Compound  Space group  Case  Theory  Remark  Result
NaAgGa2Br8  Amm2  -  MACE-MPA-0+D3(BJ) (machine-learned potential)  -  formation energy per atom -1.12 eV/atom
SnCdO3  C2/m  -  DFT-PBE  doubtful  directional harmonic mean hole mass ⟨1/mh*⟩⁻¹ 2.074 m_0
NiCoSi4(11-20) surface  R-3m  slab thickness = 3.8 Å  DFT (LDA)  -  work function 4.85 eV
zinc blende SiGe(110) surface  -  3.9 Å thick hydrogen-passivated film  DFT (r2SCAN)  -  surface energy referenced to the bulk and molecular H2 0.216 J/m^2